TASK on r2SCAN geometries run on fluorine-doped α-Ga2O3 (R-3c), 2.08% O-site substitution, 1.3×10²¹ cm⁻³, neutral dopants in a periodic supercell, undoped r2SCAN lattice parameters, without SOC (remark: not checked against measurements) finished: dopant scattering potential for electrons (rms matrix element times cell volume, between states 0.70 Å⁻¹ apart and 1.31 eV from the band edge) = 29 eV Å³